We ran MN15-L on trigonal AsHHgSi [P3m1] (at the lattice parameters of HgSiPH) and found that its calculated band gap is 1.04 eV.
We ran SOGGA on RhNiZn2 [I4/mmm] and found that its volume is 12.3 Å³ per atom.
We ran HSE06 on trigonal Al₂As₂GaP [P3m1] ((0001) plane strained biaxially by -1.2%) and found that its calculated band gap is 1.84 eV.
When rhombohedral CGePt₂Zr₂ [R3m] is calculated with HSE06, the calculated smallest direct gap is 0.752 eV.
When monoclinic Cl₄InMgTl [Cm] is calculated with TASK, the calculated band gap is 4.32 eV.
When Cs2ThPbS4 [P2/m] is calculated with PBEsol, the shear modulus (Hill average) is 20.87 GPa, the Young's modulus (Hill average) is 53.23 GPa, the highest zone-centre vibration of the computed cell is 281.6 cm⁻¹, the Poisson's ratio (Hill average) is 0.276, the longitudinal speed of sound in a polycrystal is 3.475 km/s and the transverse speed of sound in a polycrystal is 1.934 km/s.
We ran GAM on trigonal Be₂CdSe₄Zn [P3m1] and found that its volume is 23.0 Å³ per atom.
We ran r2SCAN on SnGe2Te6 [C2/c] (remark: doubtful) and found that its static dielectric constant is 13.7.
When cubic CrF₆Y [Fm3̄m] is calculated with PET-OMat-S (machine-learned potential), the lowest optical phonon at the zone centre (negative if imaginary) is 30.07 cm⁻¹.
We ran r2SCAN on tetragonal MgSe [P4₂/mnm] ((100) plane strained biaxially by +1.6%) (remark: without LO-TO splitting) and found that its highest zone-center phonon is 311 cm⁻¹.
We ran r2SCAN on MAX-phase GaNTi₂ and found that its resistivity from phonons at 300 K (in the basal plane) is 21.07 μΩ cm, its resistivity from phonons at 300 K (along c) is 24.11 μΩ cm, its electron-phonon coupling constant λ is 0.293 and its electrons' mean free path at 300 K is 7.589 nm.
When orthorhombic Ag₂S₂SiTe₂Zn [Fmm2] is calculated with HSE06, the calculated band gap is 0.68 eV.
When rhombohedral Al₂As₄Ga₃P [R3m] is calculated with GFN1-xTB (tight binding) (remark: without LO-TO splitting), the highest zone-center phonon is 355 cm⁻¹.
When tetragonal ordered Sn₀.₅Ge₀.₅O₂ [I4₁md] is calculated with r2SCAN (remark: without LO-TO splitting), the highest zone-center phonon is 831 cm⁻¹.
When tetragonal LaPdSi [I4₁md] (+1.5% [110] uniaxial strain) is calculated with r2SCAN, the volume is 22.5 Å³ per atom.
When rhombohedral CdPb₄STe₄ [R3m] (+2.4% shear deformation between [112̄0] and [11̄00]) is calculated with PBEsol (remark: without LO-TO splitting), the highest zone-center phonon is 188 cm⁻¹.